First-principles data

With PBEsol, we obtain for Hf2GaLiO6 [No. 25] (at the lattice parameters of LiInHf2O6) an electron effective mass of 0.62 m0.
Calculations on AlGa2InS6 [No. 8] with PBEsol yield an electron effective mass of 0.16 m0.
Calculations on TiSiO4 [No. 186] (at the lattice parameters of SnSiO4) with r²SCAN yield an electron effective mass of 3.31 m0.
With PBEsol, we obtain for cubic PbCsBr3 [No. 221] an electron effective mass of 0.19 m0.